Crystal; Case; Functional; Remark; Result
Si(100)-(2×1):H,OH with one of each on every dimer and all OH along the same edge of the row; "surface Si atom (bonded to O and 2 Si, and to O of the adsorbate; 1.5 Å below the adsorbate-free surface's top heavy atom) beside reacted CF3COOH (inserted into a surface Si-Si bond), surface coverage 0.85 nm⁻²"; r2SCAN on r2SCAN+rVV10 geometries; other products may be lower; "Bader charge of Si (ground state) 1.50 e; Bader charge of Si (with the core hole, counting its charge) 0.84 e"
amorphous SiO₂ with 4.1 OH groups/nm²; "Si atom (in C7H18NSi, which has no bond to the surface; bonded to N and 3 C) of reacted trimethyl(pyrrolidino)silane (turned into C7H18NSi (with H from the slab, with no bond to the surface)), surface coverage 0.69 nm⁻²"; r2SCAN on r2SCAN+rVV10 geometries; "one small patch, and a learned potential made the glass; the surface is metastable, as it has a lower form; other products may be lower"; "Bader charge of Si (ground state) 2.85 e; Bader charge of Si (with the core hole, counting its charge) 2.01 e; adsorbate's gain of Bader electrons with the core hole (which overstates the charge transfer) 0.05"